Calculations on neutral antisite Pd on the Au sublattice (Pd_Au) in PdAu (space group R-3m) (-0.5% equibiaxial strain in (0001) ∥ cubic {111}, supercell size: 32 atoms, μ at the Pd-rich limit) with DFT (PBEsol) yield a defect formation enthalpy ΔH_f of 0.03 eV.
With DFT (PBE), we obtain for a neutral Si vacancy in diamond cubic Si (space group Fd-3m) (54-atom cell, from the pure elements) a defect formation enthalpy ΔH_f of 3.35 eV. Experimentally, Si (Fd-3m) has a vacancy formation energy of 3.6 eV (EPR).
With DFT (PBEsol), we obtain for a neutral vacant Al site (Va_Al) (site 1 of 2) in InAlAs2 (space group R3m) (32-atom simulation cell, with respect to the elemental phases) (remark: doubtful) a defect formation enthalpy ΔH_f of 3.49 eV.
Calculations on neutral interstitial C (C_i) in CoTe2 (space group Pnnm) (tellurium-rich, 24 atoms/cell) with DFT (PBE) (remark: doubtful: it includes the strain energy of another functional's geometry) yield a defect formation enthalpy ΔH_f of 4.22 eV.